rev-vdW-DF2 predicts that W substituting for Pt in A15 Nb3Pt in Pm-3n (1 in 8) (remark: doubtful: it includes the strain energy of another functional's geometry) has a substitution energy E_sub of 1.23 eV.